[CHGNet 0.3.0 (machine-learned potential)] PtPdNi₂Si₄ (Pm, No. 6), (100) biaxial strain, ε = -1%: energy relative to the unstrained cell = 1.187 meV/atom, mean in-plane stress, positive in tension = -1.400 GPa
[DFT-PBE] Zr₃Te₂S (R32, No. 155), (0001) biaxial strain, ε = +0.8%: energy relative to the unstrained cell = 1.053 meV/atom, mean in-plane stress, positive in tension = 1.161 GPa
[PBE+D3(BJ)] Hf₃S₄Se₂ (P-3m1, No. 164), +2% biaxial strain in (0001), no Poisson relaxation: energy relative to the unstrained cell = 8.507 meV/atom, mean in-plane stress, positive in tension = 3.025 GPa
[DFT-PBEsol] AlCu (P2₁/m, No. 11), +2% biaxial strain in (010), no Poisson relaxation (remark: doubtful): energy relative to the unstrained cell = 8.177 meV/atom